Within DD-RSH-CAM, praseodymium indate in Pnma (remark: 4f levels left out) is found to have a calculated difference between the lowest direct and fundamental band gaps (E_dir − Eg) in DD-RSH-CAM of 0.00 eV.
Si₂Se in Cmcm was studied in HSE06 hybrid DFT, where its calculated direct band gap equals 0.51 eV.
Ge3AsP2 in C2/m was studied in r2SCAN meta-GGA, where its formation enthalpy equals 0.0 eV/atom.
CrHf2O6 in P-1 was studied in r²SCAN+U, where its MFP above which phonons contribute half of κL at 300 K from the Boltzmann transport equation with r²SCAN+U equals 40.6 nm and its r2SCAN+U BTE 4ph share of heat-carrying phonon scattering at T = 300 K equals 2.4 %.
ordered Ga₀.₅Al₀.₅N in P3m1 was studied in r2SCAN meta-GGA, where its κph,a (300 K, r2SCAN BTE) equals 213.18 W m-1 K-1, its b-axis lattice thermal conductivity at 300 K from the Boltzmann transport equation with r2SCAN equals 213.18 W m-1 K-1, its lattice contribution to the c-axis thermal conductivity at 300 K from Boltzmann transport theory at the r2SCAN level equals 132.65 W m-1 K-1, its phonon mean-free-path at a normalised accumulated thermal conductivity of 0.5 at 300 K (Peierls–Boltzmann equation, r²SCAN) equals 527.8 nm, its isotopically pure average lattice thermal conductivity at 300 K (r2SCAN, BTE) equals 199.78 W m-1 K-1 and its four-phonon scattering fraction for heat-carrying modes at 300 K from the Boltzmann transport equation with r2SCAN equals 3.0 %.
Within r²SCAN+rVV10, the (001) Hf₂ZnN surface in Cmcm is found to have a work function Φ of 3.6 eV.
Within HSE06 with spin-orbit coupling where it matters, at 300 K, CaCdO₂ in R3̄m is found to have a HSE06 hole DOS mass of 2.37 m_0.
the (102̄) Ti₃NbO₈ surface in P2/m was studied in r²SCAN+rVV10, where its surface formation energy equals 0.9 J m⁻².
Ba₃Zn₃(TeO₆)(PO₄)₂ in P321 was studied in HSE06 hybrid DFT, where its net magnetic moment μ equals 0.0 Bohr magnetons per atom.
CuVF₆ in P1̄ was studied in r2SCAN meta-GGA, where its phonon mean-free-path at a normalised accumulated thermal conductivity of 0.5 at 300 K (Peierls–Boltzmann equation, r²SCAN) equals 11.5 nm and its four-phonon scattering fraction for heat-carrying modes at 300 K from the Boltzmann transport equation with r2SCAN equals 17.0 %.
CuIn₂PSe₂ in I4̄m2 (temperature: 300) was studied in Boltzmann equation in PET-MAD, on a structure that the potential relaxed and DFT didn't, where its proportion of lattice thermal conductivity due to interband phonon tunnelling at 300 K (Boltzmann transport, machine-learned interatomic potential) equals 0.88 %, its 4-phonon scattering normalised by total scattering for heat-transporting modes at 300 K (phonon Boltzmann equation, MLFF) equals 22.0 %, its MLIP-BTE mean free path Λ50 at 50% thermal conductivity accumulation at 300 K equals 330.4 nm, its 300 K lattice thermal conductivity (LTC) along a from the Peierls–Boltzmann equation using a machine-learned potential equals 10.20 W m-1 K-1, its κph,b (300 K, MLIP + BTE) equals 10.20 W m-1 K-1 and its MLIP-based BTE lattice thermal conductivity along c at 300 K equals 7.93 W m-1 K-1.
cobalt(III) oxide in Pbcn was studied in DD-r²SCANH, where its minimum direct energy gap less the fundamental gap with the dielectric-dependent hybrid DD-r²SCANH equals 0.01 eV.
Within r2SCAN meta-GGA, Zn₃ScGaO₆ in R3m is found to have a calculated direct band gap of 2.14 eV.
RhPd₃Sb₈ in P2/m was studied in r²SCAN+rVV10, where its average volume per atom equals 23 Å³ per atom.
Sc₆ReO₁₂ in R3̄ was studied in r2SCAN meta-GGA, where its average volume per atom equals 11 Å³ per atom.
SrMnSbF in P4/nmm was studied in r2SCAN meta-GGA, where its formation enthalpy equals -2.1 eV/atom.
BiTeO4 in Cc was studied in DFT (PBEsol), where its largest squared coupling factor of the thickness-shear mode equals 18.5 %, its max. clamped-film piezoelectric constant e31,f equals 3.09 C/m² and its maximum energy harvesting figure of merit e31,f²/ε equals 25.5 GPa.
Within r2SCAN meta-GGA, Y₅Ru in C2/m is found to have an average volume per atom of 29 Å³ per atom.
chalcopyrite zinc silicon arsenide was studied in r²SCAN+rVV10, where its κph,a (300 K, r2SCAN BTE) equals 23.69 W m-1 K-1, its b-axis lattice thermal conductivity at 300 K from the Boltzmann transport equation with r2SCAN equals 23.69 W m-1 K-1, its lattice contribution to the c-axis thermal conductivity at 300 K from Boltzmann transport theory at the r2SCAN level equals 21.16 W m-1 K-1, its phonon mean-free-path at a normalised accumulated thermal conductivity of 0.5 at 300 K (Peierls–Boltzmann equation, r²SCAN) equals 267.6 nm, its isotopically pure average lattice thermal conductivity at 300 K (r2SCAN, BTE) equals 23.79 W m-1 K-1 and its four-phonon scattering fraction for heat-carrying modes at 300 K from the Boltzmann transport equation with r2SCAN equals 10.1 %. In experiments on ZnSiAs2 (I-42d), the thermal conductivity is 0.14 W/(cm K), or 14 W/(m K) (300 K).
Within HSE06 hybrid DFT, Bi2O2S in I4/mmm is found to have a calculated direct band gap of 2.36 eV.
The (311) surface of Cs2HgAsI6 in Fm-3m was studied in r²SCAN+rVV10, where its surface formation energy equals 0.2 J m⁻².
BeCN₂ in I4̄m2 was studied in r2SCAN meta-GGA, where its calculated energy band gap equals 4.1 eV.
Within phonons alone in r²SCAN, at 300 K, molybdenum borocarbide in Cmcm is found to have an electronic mean free path ℓ at T = 300 K of 3.9 nm and a ρph(300 K) of 42.20 μΩ·cm.
Sc₅Rh in C2/m was studied in r²SCAN, with independent particles, where its k (film, λ = 193 nm) equals 1.90, its film RI at 193 nm equals 1.10 and its thickness for OD 3 at 193 nm equals 59 nm.
In₃Se₂ in R3̄m was studied in G0W0 from r²SCAN, where its excited-electron lifetime at 2 eV from one-shot GW equals 14.0 fs, its mean free path for inelastic scattering of 2 eV electrons at the G0W0 level equals 9.5 nm, its mean free path for inelastic scattering of 5 eV electrons at the G0W0 level equals 1.6 nm, its G0W0 hole lifetime at 2 eV equals 9.3 fs and its hole λ_inel (2 eV, G₀W₀) equals 4.4 nm.
Ti2Ni-type Mg₂Pd was studied in r²SCAN+rVV10, where its formation enthalpy equals -0.5 eV/atom.
Within evGW0, MgAl2GeN4 in I-42m is found to have a calculated energy band gap of 5.5 eV.
TlSbP₂S₆ in P2₁ was studied in AMSET without the carriers' screening of phonons (r²SCAN's bands fitted to HSE06's, with spin-orbit coupling), where its AMSET-calculated electron mobility μe at 300 K equals 5 cm²/Vs, its maximum n-type power factor at 300 K (AMSET) equals 1.5 μW/(cm K²), its n-type Seebeck coefficient S (10¹⁹ cm⁻³, 300 K, AMSET) equals -320 uV/K, its peak n-type ZT at 300 K with an assumed lattice thermal conductivity equals 0.04, its μe (AMSET, 300 K, second-best axis) equals 4 cm²/Vs and its intrinsic electron–polar-phonon scattering rate at 300 K equals 280.5 per ps.
Within AMSET without the carriers' screening of phonons (r²SCAN's bands fitted to HSE06's, with spin-orbit coupling), CuAlTeS in Cc is found to have an AMSET-calculated electron mobility μe at 600 K of 76 cm²/Vs, a maximum n-type power factor at 600 K (AMSET) of 28.3 μW/(cm K²), an n-type Seebeck coefficient S (10¹⁹ cm⁻³, 600 K, AMSET) of -384 uV/K, a peak n-type ZT at 600 K with an assumed lattice thermal conductivity of 1.01, a μe (AMSET, 600 K, second-best axis) of 72 cm²/Vs and an intrinsic electron–polar-phonon scattering rate at 600 K of 49.4 per ps.
Within r2SCAN meta-GGA, the (022̄1) Ni₂In₃ surface in P3̄m1 (treated as non-magnetic) is found to have a surface formation energy of 1.2 J m⁻².
Within r2SCAN meta-GGA, Pd₃P in I4̄ is found to have a frequency of the highest optical mode at q = 0 neglecting LO–TO splitting of 335 cm^-1, a wavenumber of the softest optical phonon of 35 cm^-1 and a r.m.s. frequency √⟨ω²⟩ of the vibrational modes of 172.1 cm^-1.
Zn₃Ga₂O₆ in R3m was studied in r2SCAN meta-GGA, where its κph,a (300 K, r2SCAN BTE) equals 11.01 W m-1 K-1, its b-axis lattice thermal conductivity at 300 K from the Boltzmann transport equation with r2SCAN equals 11.01 W m-1 K-1, its lattice contribution to the c-axis thermal conductivity at 300 K from Boltzmann transport theory at the r2SCAN level equals 9.31 W m-1 K-1, its phonon mean-free-path at a normalised accumulated thermal conductivity of 0.5 at 300 K (Peierls–Boltzmann equation, r²SCAN) equals 27.1 nm, its isotopically pure average lattice thermal conductivity at 300 K (r2SCAN, BTE) equals 10.70 W m-1 K-1 and its four-phonon scattering fraction for heat-carrying modes at 300 K from the Boltzmann transport equation with r2SCAN equals 8.0 %.